Computed values

RPBE gives adsorbed Nb cluster of size n = 5 on Rh(111) (unreacted with the surface) (remark: the same calculation in r2SCAN+rVV10 missed its lab check) an energy change on going from the flat-lying to the heaped or upright form of 0.89 eV.